DFT results

r²SCAN run on Ag1 Al8 in I4/mmm, tetragonal, (101) surface, 10.9-Å-thick slab finished: average nearest-neighbor distance = 2.767 Å, height difference between the highest and lowest nuclei in the film = 9.515 Å, shortest interatomic distance = 2.748 Å
r²SCAN run on La4 Pd2 Sn5 in C2/m, monoclinic, (110) surface, 4.3-Å-thick slab finished: average nearest-neighbor distance = 2.815 Å, height difference between the highest and lowest nuclei in the film = 2.845 Å, shortest interatomic distance = 2.672 Å
HSE run on wolframite-type nickel(II) tungstate, (010) surface, 5.6-Å-thick slab (remark: not the ground state) finished: average nearest-neighbor distance = 1.799 Å, height difference between the highest and lowest nuclei in the film = 4.795 Å, shortest interatomic distance = 1.747 Å
HSE run on ordered Ga0.6Al0.4P0.6Sb0.4 in Imm2, orthorhombic, (100) surface, 8.1-Å-thick slab finished: average nearest-neighbor distance = 2.401 Å, height difference between the highest and lowest nuclei in the film = 7.067 Å, shortest interatomic distance = 2.324 Å
r²SCAN run on Zr3CoGe2 in Pnma, (100) surface, 5.3 Å film finished: average nearest-neighbor distance = 2.529 Å, height difference between the highest and lowest nuclei in the film = 5.257 Å, shortest interatomic distance = 2.382 Å
GGA-PBEsol run on Sc6SiSe5, (010) film, about 12 Å thick ({110} on the underlying cubic axes), with Fe for the outermost Sc finished: average nearest-neighbor distance = 2.494 Å, height difference Δz between the highest and lowest atoms = 9.671 Å, substituent–host nearest-neighbor distance in the film = 2.231 Å
r²SCAN run on C1 Hf1 N4 Zr4 in Imm2, orthorhombic, (010) surface, 4.6-Å-thick slab finished: average nearest-neighbor distance = 2.203 Å, height difference between the highest and lowest nuclei in the film = 2.572 Å, shortest interatomic distance = 2.067 Å
GGA-PBEsol run on Ag1 La1 Se3 Sr1 in P2_1/m, monoclinic, (010) surface, 8.5-Å-thick slab finished: average nearest-neighbor distance = 2.760 Å, height difference between the highest and lowest nuclei in the film = 7.295 Å, shortest interatomic distance = 2.572 Å
r²SCAN run on V5Mo in C2/m, (100) surface, 11.0 Å film finished: average nearest-neighbor distance = 2.477 Å, height difference between the highest and lowest nuclei in the film = 9.505 Å, shortest interatomic distance = 2.339 Å
GGA-PBEsol run on Ti2Al, (010) film, about 9 Å thick, with In for the outermost Al finished: average nearest-neighbor distance = 2.739 Å, height difference Δz between the highest and lowest atoms = 7.448 Å, substituent–host nearest-neighbor distance in the film = 2.869 Å
r²SCAN run on S3 Zr2 in R-3, rhombohedral, (11-20) surface, 12.3-Å-thick slab finished: average nearest-neighbor distance = 2.523 Å, height difference between the highest and lowest nuclei in the film = 12.26 Å, shortest interatomic distance = 2.443 Å
r²SCAN run on Au6 La5 Sr1 in Cmmm, orthorhombic, (010) surface, 7.9-Å-thick slab finished: average nearest-neighbor distance = 3.155 Å, height difference between the highest and lowest nuclei in the film = 5.449 Å, shortest interatomic distance = 3.096 Å
r²SCAN run on InAlNSb in P3m1, (11-20) surface, 3.9 Å film finished: average nearest-neighbor distance = 2.063 Å, height difference between the highest and lowest nuclei in the film = 3.283 Å, shortest interatomic distance = 1.776 Å
r²SCAN run on Co1 Ru5 Sc6 in Immm, orthorhombic, (001) surface, 6.7-Å-thick slab finished: average nearest-neighbor distance = 2.708 Å, height difference between the highest and lowest nuclei in the film = 4.450 Å, shortest interatomic distance = 2.666 Å
HSE run on ordered GeS0.5Se0.25Te0.25 in R3m, rhombohedral, (11-20) surface, 3.9-Å-thick slab finished: average nearest-neighbor distance = 2.476 Å, height difference between the highest and lowest nuclei in the film = 2.122 Å, shortest interatomic distance = 2.368 Å
HSE06+D3 run on Br6 Cu2 Te1 in R-3, rhombohedral, two-dimensional structure, 1-layer finished: average nearest-neighbor distance = 2.416 Å, height difference Δz between the highest and lowest atoms = 3.214 Å, unit cell dimension a = 6.863 Å
r²SCAN run on Hf4MoGe3 in I4/mcm, (101) surface, 11.7 Å film finished: average nearest-neighbor distance = 2.688 Å, height difference between the highest and lowest nuclei in the film = 10.53 Å, shortest interatomic distance = 2.527 Å
r2SCAN+D3(BJ) run on VNi2Te3 in P21/m, sheet, 1 layer finished: average nearest-neighbor distance = 2.486 Å, height difference Δz between the highest and lowest atoms = 3.765 Å, unit cell dimension a = 3.613 Å, cell length b = 10.45 Å
r²SCAN run on Rh1 Sc4 Zr1 in C2/m, monoclinic, (110) surface, 9.4-Å-thick slab finished: average nearest-neighbor distance = 2.738 Å, height difference between the highest and lowest nuclei in the film = 8.626 Å, shortest interatomic distance = 2.550 Å
HSE run on potassium tetrafluoropalladate(II) in C2/m, monoclinic, (110) surface, 5.0-Å-thick slab finished: average nearest-neighbor distance = 2.146 Å, height difference between the highest and lowest nuclei in the film = 3.640 Å, shortest interatomic distance = 1.962 Å
r²SCAN run on Si2 Ta2 Zr1 in P4/mbm, tetragonal, (101) surface, 9.3-Å-thick slab finished: average nearest-neighbor distance = 2.559 Å, height difference between the highest and lowest nuclei in the film = 8.516 Å, shortest interatomic distance = 2.405 Å
r²SCAN run on Al4 Au1 Sc5 in P4/mmm, tetragonal, (110) surface, 9.5-Å-thick slab finished: average nearest-neighbor distance = 2.885 Å, height difference between the highest and lowest nuclei in the film = 7.728 Å, shortest interatomic distance = 2.791 Å
r²SCAN run on Al2 Co3 Ga2 in R-3m, rhombohedral, (0001) surface, 6.4-Å-thick slab finished: average nearest-neighbor distance = 2.412 Å, height difference between the highest and lowest nuclei in the film = 4.853 Å, shortest interatomic distance = 2.402 Å
r²SCAN run on Ag1 Al2 Mn1 in P4/mmm, tetragonal, (110) surface, 9.8-Å-thick slab finished: average nearest-neighbor distance = 2.698 Å, height difference between the highest and lowest nuclei in the film = 8.248 Å, shortest interatomic distance = 2.631 Å
HSE run on perite (PbBiO2Cl), (110) surface, 20.4-Å-thick slab finished: average nearest-neighbor distance = 2.419 Å, height difference between the highest and lowest nuclei in the film = 18.90 Å, shortest interatomic distance = 2.156 Å
r²SCAN run on Ti8Ir2Ga in C2/m, (110) surface, 8.2 Å film finished: average nearest-neighbor distance = 2.553 Å, height difference between the highest and lowest nuclei in the film = 7.744 Å, shortest interatomic distance = 2.421 Å
HSE run on Ca1 S2 Sn1 in P4/nmm, tetragonal, (101) surface, 7.6-Å-thick slab finished: average nearest-neighbor distance = 2.595 Å, height difference between the highest and lowest nuclei in the film = 7.507 Å, shortest interatomic distance = 2.562 Å
r²SCAN run on Ti5ZnSb2 in I4/mcm, (101) surface, 9.2 Å film finished: average nearest-neighbor distance = 2.692 Å, height difference between the highest and lowest nuclei in the film = 7.856 Å, shortest interatomic distance = 2.543 Å
r²SCAN run on α-WB in I41/amd, (100) surface, 6.2 Å film finished: average nearest-neighbor distance = 2.057 Å, height difference between the highest and lowest nuclei in the film = 4.668 Å, shortest interatomic distance = 1.829 Å
GGA-PBEsol run on KPtF6, (11-20) film, about 7 Å thick, with N for the outermost F finished: average nearest-neighbor distance = 1.977 Å, height difference Δz between the highest and lowest atoms = 6.905 Å, substituent–host nearest-neighbor distance in the film = 1.763 Å
HSE run on Ga2Si2O7 in C2/m, (110) surface, 9.7 Å film finished: average nearest-neighbor distance = 1.679 Å, height difference between the highest and lowest nuclei in the film = 8.952 Å, shortest interatomic distance = 1.588 Å
r²SCAN run on Hf2 Pt1 Si2 in P4/mbm, tetragonal, (100) surface, 9.5-Å-thick slab finished: average nearest-neighbor distance = 2.539 Å, height difference between the highest and lowest nuclei in the film = 8.384 Å, shortest interatomic distance = 2.350 Å